Formula; Symmetry; Functional; Result
Y2ZrRh2; Immm; r2SCAN; "nearest neighbours (Zr–Rh) 2.61 Å; nearest neighbours (Y–Rh) 3.01 Å"
TlAuBr2; C2/m, No. 12; r2SCAN+rVV10; "hole mass (along b) 0.54 m_e; hole mass (at 3° from the normal to the ab plane) 0.82 m_e; hole mass (at 3° from a) 1.7 m_e"
MgHfPt; P4/nmm, No. 129; r2SCAN; "nearest neighbours (Hf–Pt) 2.68 Å; nearest neighbours (Mg–Mg) 2.76 Å"
Ti6CoP2; P-62m, No. 189; r2SCAN; states at the Fermi level 0.61 per eV per atom